| formula | case | functional | remark | core-level Ga 2p3/2 binding energy (from the vacuum level of the adsorbate-free surface, calibrated to one measured line) [eV] |
|---|---|---|---|---|
| amorphous InGaZnO4 with a surface OH density of 6.9 nm⁻² | surface Ga atom (bonded to 4 O; 1.6 Å below the adsorbate-free surface's top heavy atom) beside the adsorbed product of the step O-H* + O-GaMe2* → (O)2GaMe* + CH4 (earlier: GaMe3 binds at O-H and loses Me as CH4), at a coverage of 0.86/nm² | PBEsol ΔSCF on r2SCAN+rVV10 geometries | its lab check passed, but had no case like this; one small patch, and a learned potential made the glass; the surface is metastable, as it has a lower form; its calibration, in a metal, may not carry over; the product may have lower forms | 1121.77 |